First-principles data

Within rigid-ion Morse (force field), Ti₂SrBaO₆ in I4mm (+1.5% shear, axes [001] and [100]) (remark: doubtful) is found to have a strain energy per atom of 1.124 meV/atom and a shear stress σ_s of 1.926 GPa.
Pb₈CoGd₄ in Pmm2 was studied in PBE+U, where its net magnetic moment μ equals 2.23 μB/atom.
Zn₂SSe in R-3m was studied in PET-MAD-S 1.6 (machine-learned potential), where its lowest zone-center optical phonon frequency (negative if imaginary) equals -71.03 1/cm.
Within PBE+D3(BJ), Ga₃InSe₂S₂ in P3m1 (under an applied pressure of 3 GPa) (remark: without LO-TO splitting) is found to have a highest-frequency Γ mode without LO–TO splitting of 336 1/cm.